Computed values

| formula | case | theory | remark | Arrhenius activation energy of desorption of the gaseous product (250 °C) [eV] | log10 of the rate constant of desorption of the gaseous product in s⁻¹ (250 °C) |
|---|---|---|---|---|---|
| methylated amorphous SiO$_{2}$ as a model for SiOCH, with 2.8 Si–CH$_{3}$ nm⁻² and 1.4 OH nm⁻² | reaction Ru(tmm)(CO)3 → Ru(tmm)(CO)2* + CO (Ru(tmm)(CO)3 = tricarbonyl(trimethylenemethane)ruthenium) at a full inhibitor layer of 1,3-dimethylimidazol-2-ylidene (bound by IMe + H* → C5H9N2*; 0.7 per nm²), at a gas pressure of 10 Pa, in a 1.45 nm² simulation cell | transition-state theory on ωB97M-V//r2SCAN+rVV10 | not checked against measurements; one patch of a glass that a learned potential made; the slab may have a lower form; with estimated vibrations | 0.18 | 12.3 |